| crystal | symmetry | system | theory | remark | result |
|---|---|---|---|---|---|
| a-InGaZnO (In:Ga:Zn = 5:1:6) | - | O atom (bonded to 4 Zn; 3.75 Å from the defect) at interstitial H (charge +1; as a hydroxyl; nearest metals Zn at 2.5 Å, In at 2.6 Å, In at 2.7 Å, In at 3.1 Å and Ga at 3.2 Å) | LAK on r2SCAN geometries | such values missed their lab check; a learned potential made the glass | quadrupole coupling C_Q of ¹⁷O -2.82 MHz |
| SH⁺ + SH + 2e⁻ channel in electron ionization of gaseous H2S2 | - | parent molecule: disulfane | r2SCAN-D4//ωB97X-D3(BJ) | not checked against measurements | thermochemical threshold energy at 0 K 13.00 eV |
| polar dissociation of an isolated Zn(SH)2 molecule to Zn(SH)⁺ and SH⁻ by electron impact | - | - | r2SCAN-D4//ωB97X-D3(BJ) | not checked against measurements | thermochemical threshold energy at 0 K 9.65 eV |
| amorphous WO3 with 4.1 OH/nm² (model of the native oxide on W) | - | reaction Ru(tmm)(CO)3 → Ru(tmm)(CO)2* + CO (Ru(tmm)(CO)3 = tricarbonyl(trimethylenemethane)ruthenium) at a full inhibitor layer of trimethoxy(propyl)silane (bound by Si(nPr)(OMe)3 + H* → SiC5H13O2* + CH4O; 2.0 per nm²), less one molecule per cell,, 1.46 nm² cell, gas at 10 Pa | transition-state theory on HSE06-D3(BJ)//r2SCAN+rVV10 | not checked against measurements; a structure isn't fully relaxed; from a constrained structure, not a true saddle; one patch of a glass that a learned potential made; with estimated vibrations | log10 of the net rate per site in s⁻¹, ignoring competing reactions (150 °C) -17.2; log10 of the net rate per site in s⁻¹, ignoring competing reactions (250 °C) -14.1; log10 of the net rate per site in s⁻¹, ignoring competing reactions (350 °C) -11.9 |
| RhAl (rhodium aluminide) | Pm-3m | Al vacancy | LAK + defect scattering theory | not checked against measurements; may not be converged with the cell's size | residual resistivity in the dilute limit 5.15 μΩ cm per at.% |
| hydroxylated (0001) surface of α-Al2O3 (15.3 bridging OH per nm²) after OH-to-F exchange of 5.1 per nm² | - | 1.37 nm² cell | rev-vdW-DF2//r2SCAN+rVV10 | - | shift of the vacuum level from the unmodified surface (against the potential deep in the slab) 1.10 eV |
| a single W adatom on Cu(100) under 1.5% of biaxial tension | - | - | r2SCAN+rVV10 | this method missed its lab check on metal adatoms; functionals disagree on its spin | adsorption energy from the free atom (negative if bound) -3.565 eV |
| SiO2 on Si(001) | - | O atom (bonded to 2 Si at 1.62 to 1.64 Å with an angle of 118°; 2.7 Å from the defect's centre; 4.8 Å into the amorphous SiO2 from the interface) at an O vacancy (charge 0; 3.1 Å into the amorphous SiO2 from the interface) in a stack | hybrid DFT (HSE06) | one small model of the interface | intrinsic-atomic-orbital (IAO) charge of O (ground state) -0.92 e |